First-principles data

- Cd4BeIn2Te8 (I-4m2), temperature: 300: derived from AMSET without the carriers' screening of phonons (r2SCAN's bands fitted to HSE06's, with spin-orbit coupling), and from the phonons' Boltzmann equation (r2SCAN+rVV10) peak n-type ZT at 300 K with the calculated lattice thermal conductivity 0.063
- monoclinic Cu2GeS3 (Cc): derived from AMSET without the carriers' screening of phonons (r2SCAN's bands fitted to HSE06's, with spin-orbit coupling), and from the phonons' Boltzmann equation (r2SCAN) peak n-type ZT at 300 K with the calculated lattice thermal conductivity 0.0359
- ordered MoTe0.5Se1.5 (P3m1): derived from AMSET without the carriers' screening of phonons (r2SCAN's bands fitted to HSE06's, with spin-orbit coupling), and from the phonons' Boltzmann equation (r2SCAN+rVV10) peak n-type ZT at 300 K with the calculated lattice thermal conductivity 0.0343
- ZnBe2Te3 (Cc): derived from AMSET without the carriers' screening of phonons (r2SCAN's bands fitted to HSE06's, with spin-orbit coupling), and from the phonons' Boltzmann equation (r2SCAN+rVV10) peak n-type ZT at 300 K with the calculated lattice thermal conductivity 0.0273
- wurtzite cadmium(II) selenide: derived from AMSET without the carriers' screening of phonons (r2SCAN's bands fitted to HSE06's, with spin-orbit coupling), and from the phonons' Boltzmann equation (r2SCAN) peak n-type ZT at 300 K with the calculated lattice thermal conductivity 0.011
- stannite-type Cu2CdSiTe4: derived from AMSET without the carriers' screening of phonons (r2SCAN's bands fitted to HSE06's, with spin-orbit coupling), and from the phonons' Boltzmann equation (r2SCAN+rVV10) peak n-type ZT at 300 K with the calculated lattice thermal conductivity 0.092
- Cu2S (P43212): derived from AMSET without the carriers' screening of phonons (r2SCAN's bands fitted to HSE06's, with spin-orbit coupling), and from the phonons' Boltzmann equation (r2SCAN) peak n-type ZT at 300 K with the calculated lattice thermal conductivity 0.2003
- Ba2YGaTe5 (Cmc21): derived from AMSET without the carriers' screening of phonons (r2SCAN's bands fitted to HSE06's, with spin-orbit coupling), and from the phonons' Boltzmann equation (r2SCAN+rVV10) peak n-type ZT at 300 K with the calculated lattice thermal conductivity 0.055